Computed values

## monoclinic ZrO2, Ti-Mg pair (Ti_{Zr}–Mg_{Zr}), charge -2, atom: Mg with 7 O at 2.08 to 2.53 Å, part of the defect
PBEsol ΔSCF on r2SCAN geometries results
remark: such values missed their lab check, which had only other elements; the frozen core may make Mg's shifts 10 to 20% too large
Mg 2p BE shift referenced to the magnesium-on-zirconium defect with charge -2: 0.15 eV

## α-cristobalite SiO2(101) with 4.9 single silanols per nm², then modified (added HCl: 2.5 per nm²), recoil ejection of H3O from the surface, kick along the outward normal to the group H3O as a whole, which has no covalent bonds to the surface and whose O lies 0.99 Å below the highest atom, 1.63 nm² cell at 0 K
RPBE on r2SCAN geometries results
remark: not checked against measurements; it's an ion on the surface but leaves neutral, so this includes moving an electron
energy required to fully detach neutral H3O without re-optimisation of either fragment: 5.60 eV

## amorphous In-Ga-Zn oxide (In:Ga:Zn = 1:1:2), O atom (bonded to 2 Ga and 1 Zn; 3.18 Å from the defect) at an O vacancy holding one H (charge +1; as H on metal; the missing O was bonded to 2 Ga and 1 Zn; nearest metals Ga at 1.7 Å, Zn at 2.1 Å, Ga at 2.4 Å, Zn at 3.5 Å and Zn at 3.6 Å)
LAK on r2SCAN geometries results
remark: such values missed their lab check; a learned potential made the glass
¹⁷O quadrupolar coupling constant C_Q: 5.01 MHz

## hydroxylated monoclinic HfO2(-111), with 2.3 terminal OH, 2.3 bridging OH and 2.3 H2O per nm², recoil ejection of Hf from the surface, kick along the outward normal to the Hf atom, which has 6 Hf-O bonds to the surface and lies 2.31 Å below the highest atom, 1.31 nm² cell at 0 K
r2SCAN molecular dynamics results
remark: not checked against measurements; may be off, as the trajectory didn't conserve energy well
estimated outward kinetic energy of the ejected HfO(OH)2 after a recoil of 20.85 eV: 0.61 eV

## hydrogen-covered silicon (001) 2×1 surface, reaction Si(SiH3)4(g) + H* → Si(SiH3)3* + SiH4(g) (exchange with a surface group; the two bonds swap partners) at a surface Ge atom next to Si, 2.36 nm² cell
rev-vdW-DF2//r2SCAN+rVV10 results
remark: not checked against measurements
adsorption energy of the reactant before it reacts (negative values mean binding): -0.53 eV
energy of the separated products relative to the separated reactants: -0.71 eV

## clean wurtzite ZnO(10-10) surface, reaction Ta(NMe2)5 → Ta(NMe2)4* + NMe2* (dissociative adsorption), 1.34 nm² cell
r2SCAN+rVV10 results
remark: crowded by its periodic images
transition-state interatomic distance of the Ta–O bond made in the reaction: 2.06 Å
transition-state interatomic distance of the N–Zn bond made in the reaction: 1.95 Å
d(Ta–N) at the TS (bond cleaved): 3.11 Å
lower limit of the transition-state imaginary frequency: 52 1/cm

## a Si dangling bond (backed by three O) near the interface of SiO2 on Si(001), 3.1 Å into the amorphous SiO2 from interface 1, total charge 0, reaction: Si• + HF → Si-F + H
HISS results
remark: one path at one site in one model; the products have a lower arrangement; not checked against measurements
reverse activation energy: 1.91 eV
reaction energy (negative = exothermic): -0.88 eV

## amorphous In-Zn oxide (In:Zn = 1:3), In atom (bonded to 5 O; 2.95 Å from the defect) at an O vacancy (charge +2; the missing O was bonded to 2 In and 2 Zn; nearest metals Zn at 2.1 Å, Zn at 2.5 Å, In at 2.5 Å, Zn at 2.9 Å and In at 2.9 Å)
r²SCAN results
remark: such values missed their lab check, which had only other elements; a learned potential made the glass; includes a lasting rearrangement of the glass; the sign means little, as η is near 1
¹¹⁵In quadrupolar coupling constant C_Q: 264 MHz
asymmetry parameter η of the electric field gradient tensor: 0.91

## IrSi (Pnma, orthorhombic), Zr substitutional on Si
optB86b-vdW on r2SCAN geometries results
remark: not checked against measurements
Zr impurity formation energy, referenced to bulk Zr and bulk Si: 0.69 eV

## a-InGaZnO4 with OH coverage of 6.9 nm⁻², N atom (bonded to 2 C and Si) of intact adsorbed SiH2(NEt2)2, coverage 0.43 per nm²
r2SCAN ΔSCF on r2SCAN+rVV10 geometries results
remark: its lab check passed, but had no case like this; one small patch, and a learned potential made the glass; the surface is metastable, as it has a lower form; at best metastable, as a reacted form is lower; a bond of the surface opens
N 1s binding energy (referenced to the vacuum level of the adsorbate-free surface, calibrated to one measured line): 402.48 eV

## gallium zinc oxide (amorphous, 1 Ga per 5 Zn), O atom (of a hydroxyl; neighbours Ga at 1.90 Å (which has 4 O), Zn at 2.19 Å (4 O), Zn at 2.41 Å (4 O); H at 0.991 Å; 0.99 Å from the defect) at interstitial H (charge +1; as a hydroxyl; nearest metals Zn at 2.4 Å, Ga at 2.5 Å, Zn at 2.6 Å, Zn at 2.6 Å and Zn at 2.8 Å), 1 eV broadening, energy scale calibrated to ZnO's measured peak
r2SCAN with half a core hole results
remark: such values missed their lab check; a learned potential made the glass; includes a lasting rearrangement of the glass
O K-edge absorption threshold (taken at a cross-section of 0.25 Mb): 533.60 eV
O K-edge absorption centroid position in the 528–548 eV window: 539.96 eV
photon energy of the 1st of 3 absorption maxima at the oxygen K edge: 537.6 eV
O K-edge photoabsorption peak location (no. 2 of 3): 540.9 eV
O K-edge XAS peak energy E_peak (3rd of 3): 545.7 eV

## dissociation of adsorbed SiH3N(CH3)2 into SiH2N(CH3)2* and H* on Si-terminated CoSi2(111) bearing 3.6 N(CH3)2 per nm², 1.12 nm² cell
RPBE//rev-vdW-DF2 results
remark: the reactant is unbound in this method, so this means little
energy barrier for the surface reaction from the adsorbed initial state: 1.18 eV

## zinc blende ZnO doped with 4.17% Mn on the cation sites, stress-free, one quasi-random Zn46Mn2O48 cell
r²SCAN results
remark: not checked against measurements
relative energy (wurtzite phase = 0): 17.4 meV per formula unit

## AuAl2 (Fm-3m, cubic), N at a vacancy of Au near Au on Al's site
RPBE + defect scattering theory results
remark: not checked against measurements; spin-orbit coupling would change it
residual resistivity per atomic percent in the dilute limit: 20.2 μΩ cm per at.%

## bare (111)-oriented copper surface, As atom (bonded to 3 N, and to Cu of the surface) of intact adsorbed As(NMe2)3, coverage 1.14 per nm²
r2SCAN on r2SCAN+rVV10 geometries results
ground-state partial charge on As from Bader analysis: 1.36 e
Q_Bader of As (final state, incl. core-hole charge): 1.09 e
core-hole-induced increase in the adsorbate's Bader electron count (overestimates CT): 0.81

## O vacancy with added NH near the interface of nitrided SiO2 on the polar faces of 4H-SiC, 0.9 Å into the amorphous SiO2 from interface 1, the Si face, (0001), of 4H-SiC against nitrided SiO2
HSE06 results
remark: one site in one model; the passivant doesn't stay bonded at the defect; its rebonding leaves an atom further out short of a bond; this method missed its lab check
isotropic Si-29 hyperfine coupling constant of the atom with the largest spin density, charge state +1: -519.8 MHz

## alpha-GaN, Mn-Li pair (Mn_{Ga}–Li_{Ga}), in its lowest form at each charge
HSE06 results
remark: not checked against measurements
lowest diagonal component of the elastic dipole tensor in its principal axes, for charge state -2 and a Fermi level at the valence band edge (positive if it swells the crystal): 1.0 eV
intermediate principal double-force moment of the defect (elastic dipole, positive = expansive), charge -2, Fermi level at the top of the valence band: 4.6 eV
P_max(q = -2, EF = E_VBM), largest eigenvalue of the elastic dipole tensor (positive = expansion): 6.8 eV

## (0001)-oriented β-Si3N4 covered by OH and NH species at respective areal densities of 6.0 and 6.0 per nm², etch step (*N)2(*NH)Si(OH) + HF(g) + NH3(g) → (*N)2(*NH)SiF + H2O(g) + NH3(g) (HF replacing OH, with NH3 as the proton's relay), 1.50 nm² cell
rev-vdW-DF2//r2SCAN+rVV10 results
remark: not checked against measurements; a proton is already shared or passed in the adsorbed state; the surface is metastable, as it has a lower form
E(slab with both reactants co-adsorbed) − E(slab) − ΣE(isolated molecules): -1.50 eV

## diffusion of the pair of substitutional Ru and a vacancy on Ti sites along the (011) twin boundary in C54 TiSi2, with a the shortest axis and c the longest
PBEsol results
remark: not checked against measurements; a path might leave an antisite behind
ΔEm ([100]): 4.42 eV
excess migration barrier over bulk for the easiest direction: 0.00 eV
migration barrier in the easiest direction minus the bulk's, plus the segregation energy: -0.28 eV

## the reaction CH3OH* → CH3O* + H* on Ir(111) precovered with 1.9 acac per nm², 1.61 nm² cell, acac: acetylacetonate
RPBE//rev-vdW-DF2 results
remark: the barrier may be too high, as the path starts above the reactants' lowest state; the clean surface's cell may differ in width
transition-state energy relative to that on the clean surface, both referenced to the gas phase: -0.06 eV

## the first transition state in the aqueous cleavage of the Si-Si bond of SiH(OH)-SiH2 in the ring SiH(OH)(SiH2)5 (a cluster model of amorphous silicon) by F⁻, 3 further explicit waters, etchant at 1 mol/L, associative path; at this point: Si-F forms
ωB97M-V/SMD//B3LYP-D4 results
Wiberg bond order between the central Si and the leaving Si: 0.95
charge of the central Si in Knizia's intrinsic atomic orbital scheme: 0.76 e
leaving-silicon IAO charge: 0.18 e
Wiberg bond order (WBO) of the forming silicon–fluorine bond: 0.17

## otherwise H-saturated Si(110) surface, band of the Si-H stretch of SiH bonded to three Si (4 modes per cell) beside the reacting site before the step SiCl4(g) → SiCl3* + Cl* (at two bonded surface atoms (bare Si and bare Si)), 1.3 nm² cell
r2SCAN+rVV10 results
intensity-weighted centroid of the harmonic frequencies: 2146 1/cm
Morse-corrected vibrational frequency: 2065 1/cm
harmonic wavenumber with deuterium substituted for hydrogen: 1543 1/cm

## GaAs(110) + 4.4 O/nm² (adsorbed on the bare surface), reaction 1/2 O2(g) → O(surface), 1.35 nm² cell
RPBE//r2SCAN+rVV10 results
remark: r2SCAN+rVV10 missed its lab check on metals; a rebuilt layer, which a real surface needn't reach
mean ΔE_rxn from zero up to this coverage: -2.15 eV
interval-averaged reaction energy (coverage from 2.2/nm² to the current coverage): -2.11 eV

## luzonite-type Ga3AlAs4, Si substitutional on Ga, an ordered alloy
HSE06 + a hydrogenic model with r2SCAN's band mass results
remark: this method missed its lab check
(+1/0) charge transition level above the VBM: 1.67 eV
(+1/0) charge transition level below the CBM: 0.00 eV

## an O vacancy with 2 N in place of 2 O beside it near the interface of amorphous SiO2 on amorphous InGaZnO4 (model 2), 6.6 Å into the amorphous InGaZnO4 from interface 1
HISS results
remark: one site in one model; the glass itself may hold the carrier; involves a charge at which two N have bonded as N2 or its anion; the defect moves or rebonds away from this site; includes a wider rearrangement of the stack; an unsure charge correction; the same calculation in HSE06 missed its lab check
(+6/+2) charge transition level above the a-InGaZnO4 VBM: 3.06 eV

## Sc in place of one Pd atom in the top plane of the Pd(111) surface
r2SCAN+rVV10 on rescaled rev-vdW-DF2 geometries results
remark: the same calculation in rev-vdW-DF2 missed its lab check on pure metals
Sc-for-Pd substitution energy vs. solid scandium and palladium: -3.68 eV
energy of segregation from the corresponding site 4.5 Å deep to this site (negative if favorable): 0.26 eV

## solid Hf(C12H24N3)2Cl2 (C12H24N3 has SMILES CC(C)N=C([N-]C(C)C)N1CCCCC1), molecular crystal, space group P-1, 2 formula units per primitive cell, hypothetical packing copied from the Ti analogue
rev-vdW-DF2 results
remark: this method missed its lab check on differences between like compounds; this functional's sublimation energies depend on the pseudopotentials
electronic energy change on sublimation (no vibrational terms): 180.0 kJ/mol
heat of sublimation at 298 K (approximated as static energy − 2RT): 175.0 kJ/mol
cohesive energy of the crystal relative to unrelaxed molecules: 193.2 kJ/mol
molecular relaxation energy (gas-phase minimum minus isolated molecule at its crystal geometry): -13.2 kJ/mol

## Ta(110) with its terrace covered by 3.3 F per nm², etch step *TaO + *F → TaOF(g) (the Ta is an adatom, and takes F from the terrace), 1.23 nm² cell
rev-vdW-DF2//r2SCAN+rVV10 results
remark: not checked against measurements
energy change of reaction through to fully separated products: 4.94 eV
ΔEr for forming the adsorbed products, before they desorb: -0.33 eV
E_des of the gaseous product: 5.27 eV
reaction energy to the adsorbed product in its lowest form found: -0.65 eV
energy cost of releasing the gaseous product from its lowest adsorbed form found: 5.59 eV

## interstitial O near the interface of amorphous HfO2 on amorphous In3GaZn2O8, 0.3 Å into the amorphous In3GaZn2O8 from interface 2, bonded to 1 Hf + 1 In + 1 O at charge 0, bonded to 2 Hf + 1 In at charge -2, Fermi level at the VBM of amorphous In3GaZn2O8, against O2 molecules
HSE06 results
remark: one site in one model; not checked against measurements
formation energy of the defect with charge q = 0: 0.87 eV

## bixbyite In2O3, Tc substitutional on In, charge +1, spin 3/2, on the In site with 6 O at a mean 2.18 Å, about S6 symmetry, nucleus: In with 6 O at 2.12 to 2.22 Å, 3.84 Å from the atom with the most spin, mean of 6 alike
HSE06 results
quadrupolar coupling constant CQ of ¹¹⁵In: -122 MHz
ηQ: 0.55
site spin magnetisation (Voronoi-cell integration): 0.002 electrons
s-orbital spin population in the atom's PAW sphere: 0.002 electrons
Np↑ − Np↓ in the atom's PAW sphere: 0.001 electrons

## OsSi (Pm-3m, cubic), self-supporting film (orientation (110), thickness 1.87 nm), 9 atomic layers
r²SCAN results
optimized spacing between layers 1 and 2, counted from the top surface: 2.067 Å
optimized spacing between layers 2 and 3, counted from the top surface: 2.077 Å
optimized spacing between layers 3 and 4, counted from the top surface: 2.079 Å

## cubic Y2O3 (Ia-3, cubic), interstitial Au, in the lowest form on its migration path
PBEsol results
remark: a rival form or path lies close; not checked against measurements
lowest diagonal component of the elastic dipole tensor in its principal axes, for charge state -1 and a Fermi level at the valence band edge (positive if it swells the crystal): 11.8 eV
intermediate principal double-force moment of the defect (elastic dipole, positive = expansive), charge -1, Fermi level at the top of the valence band: 24.3 eV
P_max(q = -1, EF = E_VBM), largest eigenvalue of the elastic dipole tensor (positive = expansion): 27.3 eV